Calculated properties

1 ML H(fcc)/Ru(0001), N atom (in C10H31N5Ta, which has no bond to the surface; bonded to 2 C and Ta; N-C 1.45 Å, N-Ta 1.99 Å; one of 3 alike) of reacted Ta(NMe2)5 (turned into C10H31N5Ta (with H from the slab, with no bond to the surface)), adsorbate coverage of 0.99 per nm² | r²SCAN ΔSCF on r²SCAN+rVV10 geometries (remark: not checked against measurements; other products may be lower) | initial-state part of the N 1s shift (relative to N bonded to 2 C and Ta in gaseous Ta(NMe2)5, a mean over 5 such atoms, after adding the adsorbate-free surface's work function) 3.27 eV
clean, distorted cubic TaN(100) surface, N atom (bonded to H, C and Si, and to Ta of the surface; one of 2 alike) of intact adsorbed SiH2(NHtBu)2, adsorbate coverage of 0.65 per nm² | r²SCAN ΔSCF on r²SCAN+rVV10 geometries (remark: its lab check passed, but had no case like this; the thin slab distorts; the surface is metastable, as it has a lower form; the slab is probably too thin, so it may be 0.4 eV off) | ΔBE_initial(N 1s) vs. substrate peak 0.12 eV